Simulation summary

A C atom (in C7H9O2Si; bonded to H and 2 C; one of 5 alike) of the adsorbed product of the step O-SiPh(OMe)2* + H2O → O-SiPh(OH)(OMe)* + MeOH (earlier: SiPh(OMe)3 binds at O-H and loses OMe as MeOH) on silanol-terminated SiO2 (α-cristobalite, (101) face) with 4.9 single ≡Si–OH sites per nm² (surface coverage 0.61 nm⁻²) was studied in PBEsol ΔSCF on r2SCAN+rVV10 geometries (remark: its lab check passed, but had no case like this; the product may have lower forms), where its core-level C 1s binding energy (from the vacuum level of the adsorbate-free surface, calibrated to one measured line) equals 290.27 eV.

An O atom (bonded to 2 In and 1 Ga; 2.67 Å from the defect) at interstitial H (charge -1; as a hydroxyl; nearest metals Ga at 2.3 Å, Ga at 2.8 Å, In at 3.3 Å, In at 3.3 Å and In at 3.6 Å) in melt-quenched amorphous InGaZnO4 (quench rate 270 K/ps) was studied in LAK on r2SCAN geometries (remark: such values missed their lab check; a learned potential made the glass; metals trap two of the electrons, and in HSE06 such forms are almost never as stable as charge +1), where its quadrupole coupling C_Q of ¹⁷O equals 2.38 MHz.

Within r2SCAN+rVV10, NbOI2-structured monolayer NbOBr2 (at +4% strain along the halogen-bridged axis with the other axis held, relaxed from a polar start) (remark: not checked against measurements) is found to have a valence band maximum relative to the vacuum above (at X) of -5.876 eV and a conduction band minimum relative to the vacuum above (at Y) of -4.902 eV.

Within HSE06, Ti substituting for Hf (Ti_{Hf}) in monoclinic HfO2 (charge +1, spin 1/2, about C1 symmetry, nucleus: Hf with 7 O at 2.03 to 2.23 Å, 2.23 Å from the atom with the most spin) is found to have a net spin on the atom (in its Voronoi cell) of -0.010 electrons, a net p spin on the atom (in its PAW sphere) of -0.001 electrons and a net d spin on the atom (in its PAW sphere) of -0.010 electrons.